DFT results

Q: What does SCAN+rVV10 give for a (11-20)-oriented surface of CoTiSi₄ (#166) (film thickness 7.2 Å)?
A: The work function φ is 4.7 eV.

Task: estimate the DFT (r2SCAN) result for Sc₈P₂TeSeS₄ (#12).
Answer: density 4.032 g/cm^3, average nearest-neighbor distance 2.640 Å, cell parameter a 13.14 Å, lattice parameter b 7.591 Å, cell parameter along the c axis 7.623 Å and lattice angle β of the conventional cell 125.0 °

Q: What does DFT (PBEsol) give for a Pb_Al center in L21 AlFe₂Mn (1 out of 8) (remark: not the ground state)?
A: The density of electronic states g(E) within roughly 0.4 eV on either side of the Fermi level is 0.878 states/eV per atom, the spin polarization near the Fermi level is 72.20 %, the total spin magnetic moment of the cell is 17.08 μ_B and the largest local magnetic moment (spin contribution) is 2.331 μ_B.

Task: estimate the vdW-DF3-opt2 result for an I_Te center (site 2 of 4) in TiHfSe₂Te₂ (#156) (1 out of 12).
Answer: density of electronic states g(E) within roughly 0.4 eV on either side of the Fermi level 0.462 states/eV per atom

Task: estimate the PBEsol+DMFT result for an O_C center (site 1 of 3) in MoW₄C₅ (#187) (dopant: O, 5%).
Answer: highest long-lived on-site d-electron moment in the paramagnetic (PM) phase 0.060 μ_B and max. instantaneous d moment 1.706 μ_B

Q: What does HISS give for a V_Sn⁰ center (site 2 of 3) in Sn₄Au₃Ba₂Ge (#115) (calculated in a cell of 30 atoms)?
A: The density of electronic states g(E) within roughly 0.4 eV on either side of the Fermi level is 0.325 states/eV per atom.

Q: What does vdW-DF2 give for Al₂CuNi₃Hf₂ (#156)?
A: The density of electronic states g(E) within roughly 0.4 eV on either side of the Fermi level is 0.599 states/eV per atom.

Task: estimate the DFT (r2SCAN) result for a neutral C vacancy in TiMnGaC (P-6m2) (32-atom cell, from the pure elements).
Answer: formation energy E_f 1.6 eV

Task: estimate the DFT (PBEsol) result for a Sc_Ti center in Bi₄Ti (#15) (1 out of 6).
Answer: cell parameter a 9.266 Å, lattice parameter b 13.37 Å, cell parameter along the c axis 5.845 Å, mean distance between the dopant and its 10 nearest neighbours 3.011 Å and volume change per atom 0.811 %

Task: estimate the HLE17 result for a sheet of CrSCl (Pmmn) (2 layers).
Answer: electron affinity (EA) 8.3 eV

Q: What does SCAN give for an Oᵢ⁰ center in AlGa₃P₂As₂ (#38) (32-atom supercell, referenced to the pure elements) (remark: doubtful: it includes the strain energy of another functional's geometry)?
A: The formation energy E_f is -2.2 eV.

Task: estimate the HSE03 result for a (110)-oriented surface of Zn₄PtLa₅ (#123) (film thickness 5.2 Å).
Answer: calculated bandgap energy 0.0 eV

Q: What does DFT (PBEsol) give for a (0001) film of Li2NiO2 (about 10 Å thick, with Ag for the outermost Li)?
A: The density of electronic states g(E) within roughly 0.2 eV on either side of the Fermi level is 0.545 states/eV per atom, the spin polarization near the Fermi level is 53.05 % and the largest local magnetic moment (spin contribution) is 1.226 μ_B.

Task: estimate the hybrid DFT (HSE06) result for Hg₂Cu₄Si₂Te₅S₃ (#1).
Answer: formation energy -0.3 eV per atom

Q: What does DFT (PBEsol) give for Ga₂In₃P₅ (#5)?
A: The formation energy is -0.3 eV per atom.

Q: What does PET-MAD-S 1.6+D3(BJ) (machine-learned potential) give for YPSe₄ (#2)?
A: The compression modulus is 22 GPa.

Task: estimate the PET-OMat-S (machine-learned potential) result for Al₂CuAg₂ (#44) (remark: doubtful: it relaxed to a cell whose proportions differ from the given one's by over 8%).
Answer: polycrystalline shear modulus in the Voigt-Reuss-Hill approximation 33.29 GPa, Young's modulus E in the Hill approximation 89.40 GPa, ν_VRH 0.343, polycrystalline longitudinal elastic wave velocity vl 4.452 km s⁻¹, aggregate shear-wave velocity VS 2.178 km s⁻¹ and ΘD (elastic) 290.4 K

Q: What does WC give for a (11-20)-oriented surface of Cu₄Ag₂Ni (#160) (film thickness 4.0 Å)?
A: The net magnetization is 0.1 Bohr magnetons per atom.

Q: What does DFT (PBEsol) give for a (100)-oriented surface of Pt₂GdGe₂ (#129) (film thickness 8.5 Å)?
A: The average nearest-neighbor distance is 2.570 Å, the slab thickness between the outermost nuclei is 6.875 Å and the minimum interatomic distance is 2.412 Å.

Q: What does HSE06+D3(BJ) give for a sheet of InAlSe3 (R3m) (1 layer) (remark: doubtful)?
A: The ionisation energy is 6.8 eV.

Q: What does DFT (r2SCAN) give for Cr₂Y₂C₃ (#12)?
A: The minimum interatomic distance is 1.881 Å.

Task: estimate the BEEF-vdW result for GaInNAs (#8).
Answer: density of electronic states g(E) within roughly 0.4 eV on either side of the Fermi level 0.132 states/eV per atom

Task: estimate the DFT (r2SCAN) result for In substituting for V in V2PdAuS4 (P-3m1) (1 in 8) (remark: doubtful).
Answer: substitutional energy 3.9 eV

Q: What does DFT (PBEsol) give for a (101)-oriented surface of NiIr₄Y₅ (#123) (film thickness 9.8 Å)?
A: The surface energy σ is 2.0 J/m2.

Q: What does r²SCAN+D3(BJ) give for a Sn_Bi center (site 2 of 4) in α-BiI (dopant: Sn, 12.5%)?
A: The cell parameter a is 14.53 Å, the lattice parameter b is 4.398 Å, the cell parameter along the c axis is 20.35 Å, the mean distance between the dopant and its 3 nearest neighbours is 2.946 Å and the volume change per atom is -0.159 %.

Task: estimate the DFT (r2SCAN) result for La2Pt3InSi4 (P-4m2).
Answer: density of electronic states g(E) within roughly 0.4 eV on either side of the Fermi level 0.298 states/eV per atom

Task: estimate the TM result for a (110)-oriented surface of GaInAsSb (#99) (film thickness 8.1 Å).
Answer: calculated bandgap energy 0.0 eV

Q: What does hybrid DFT (HSE06) give for an O_N center (next to 3 Nb and 3 Ta) in Nb₄TaHfN₆ (#187) (1 out of 24)?
A: The density of electronic states g(E) within roughly 0.4 eV on either side of the Fermi level is 0.140 states/eV per atom.

Task: estimate the DFT (LDA) result for a (100)-oriented surface of IrRb₄O₄ (#87) (film thickness 16.3 Å) (remark: not the ground state; doubtful: it includes the strain energy of another functional's geometry).
Answer: surface energy σ 0.7 J/m2

Q: What does DFT (r2SCAN) give for CuCa₂N₂ (#139)?
A: The density of electronic states g(E) within roughly 0.4 eV on either side of the Fermi level is 0.601 states/eV per atom.

Task: estimate the DFT (r2SCAN) result for a (001)-oriented surface of NiCo₄ (#71) (film thickness 18.3 Å).
Answer: net magnetization 1.6 Bohr magnetons per atom

Q: What does DFT (r2SCAN) give for a (010)-oriented surface of NiPdGe₂ (#11) (film thickness 3.5 Å)?
A: The average nearest-neighbor distance is 2.403 Å, the slab thickness between the outermost nuclei is 2.655 Å and the minimum interatomic distance is 2.363 Å.